Simulation summary

Task: estimate the r2SCAN+rVV10 result for the reaction AsH3(g) → AsH2* + H* (dissociative adsorption; AsH2 goes to the Al atom and H to the As atom) at two bonded surface atoms (bare Al and bare As) on clean GaAs(110) (1.35 nm² cell).
Answer: product-state bond length of the newly formed As–Al bond 2.45 Å and product-state bond length of the newly formed H–As bond 1.56 Å